Calculated properties

rVV10 predicts that monoclinic C5H5ClIP in #11 (remark: without LO-TO splitting) has a highest Γ-point phonon frequency of 3091 1/cm.